First-principles data

We ran HSE06 on r2SCAN geometries on the O atom (of those within 4 Å) whose 1s level changes most at an O vacancy holding one H (charge +1) in amorphous InGaZnO4 (cooled at 270 K/ps) (remark: such values missed their lab check; a learned potential made the glass; some sites include a lasting rearrangement of the glass) and found that its average magnitude of C_Q = e²qQ/h for ¹⁷O across 24 sites is 4.12 MHz, its minimum magnitude of the ¹⁷O quadrupolar coupling constant C_Q over 24 sites is 0.92 MHz, its max abs(C_Q) of ¹⁷O over 24 sites is 7.10 MHz, its 1σ variation over 24 sites in the unsigned ¹⁷O NMR quadrupolar coupling C_Q is 1.71 MHz, its unsigned ¹⁷O QCC (C_Q), avg. of the 3 O(1 Ga, 2 Zn) sites is 3.93 MHz and its unsigned ¹⁷O QCC (C_Q), avg. of the 3 O(2 In, 1 Ga) sites is 6.07 MHz.